First-principles data

Within DFT-r2SCAN, AgCuInGaSe4 in I-4 is found to have a lattice constant a of 5.903 Å and a lattice constant c of 11.35 Å.
Within DFT-r2SCAN, Mn2WSi in P4/mmm is found to have a lattice constant a of 4.028 Å and a lattice constant c of 2.945 Å.
A silver atom occupying a manganese lattice site in CuAu-I-type MnPt (1 in 16) was studied in DFT-r2SCAN, where its lattice constant a equals 2.848 Å, its lattice constant c equals 3.668 Å, its mean distance from the doped site to its 12 nearest neighbours equals 2.793 Å and its change in volume per atom equals 0.671 %.
Pt substituting for Pd in SrCa2Pd2 in P4/mbm (1 in 12) was studied in DFT-r2SCAN, where its lattice constant a equals 7.956 Å, its lattice constant c equals 4.215 Å, its mean distance from the doped site to its 9 nearest neighbours equals 3.074 Å and its change in volume per atom equals -0.374 %.
Cl substituting for O (site 1 of 5) in ScAlTiO5 in Cmc21 (1 in 30) was studied in DFT-HSE06, where its lattice constant a equals 3.823 Å, its lattice constant b equals 9.832 Å, its lattice constant c equals 9.782 Å, its mean distance from the doped site to its 4 nearest neighbours equals 2.543 Å and its change in volume per atom equals 2.151 %.
Within DFT-HSE06, a copper atom occupying a magnesium lattice site in ordered Mg0.5Cd0.5S in P-4m2 (1 in 8) is found to have a lattice constant a of 4.104 Å, a lattice constant c of 5.636 Å, a mean distance from the doped site to its 4 nearest neighbours of 2.338 Å and a change in volume per atom of -1.290 %.
Within DFT-r2SCAN, a gallium atom occupying a zinc lattice site (site 1 of 2) in Zn4Au5Hf in P4/mmm (1 in 16) is found to have a lattice constant a of 3.143 Å, a lattice constant c of 16.57 Å, a mean distance from the doped site to its 8 nearest neighbours of 2.753 Å and a change in volume per atom of 0.340 %.
Bi substituting for Sn in Mg2Sn2PAs3 in C2 (1 in 8) was studied in DFT-r2SCAN, where its lattice constant a equals 13.33 Å, its lattice constant b equals 6.078 Å, its lattice constant c equals 6.035 Å, its mean distance from the doped site to its 4 nearest neighbours equals 2.766 Å and its change in volume per atom equals 1.257 %.
Zn substituting for Pt in Pt2Al3 in P-3m1 (8.33% Zn) was studied in DFT-r2SCAN, where its lattice constant a equals 4.231 Å, its lattice constant c equals 5.163 Å, its mean distance from the doped site to its 11 nearest neighbours equals 2.736 Å and its change in volume per atom equals 0.386 %.
CuFeBr3I in P1 was studied in DFT-r2SCAN, where its lattice constant a equals 5.849 Å, its lattice constant b equals 5.959 Å and its lattice constant c equals 6.783 Å.
Within DFT-HSE06, VCa2O4 in Pbam is found to have a lattice constant a of 5.650 Å, a lattice constant b of 9.237 Å, a lattice constant c of 3.176 Å, a density of 3.909 g/cm³, a mean distance to the nearest neighbour of 2.033 Å and a shortest distance between two atoms of 1.831 Å.
Within DFT-r2SCAN, an antimony atom occupying a tin lattice site (site 1 of 4) in Si3GeSn2 in P3m1 (1 in 12) is found to have a lattice constant a of 4.114 Å, a lattice constant c of 20.60 Å, a mean distance from the doped site to its 4 nearest neighbours of 2.740 Å and a change in volume per atom of 0.324 %.